{"formula": "CuCd2GaS4", "sg": "Cm", "case": "neutral Cu monovacancy (V_Cu), 32 atoms per supercell, pure elements as reference", "xc": "PBEsol", "E_form [eV]": 1.03}